CaSrBa2Li4P4 in #12
functional: HSE06
remark: doubtful: it includes the strain energy of another functional's geometry
enthalpy of mixing ΔH_mix from the P-3m1 end members Li2BaCaP2 and Li2BaSrP2: 7.445 meV atom⁻¹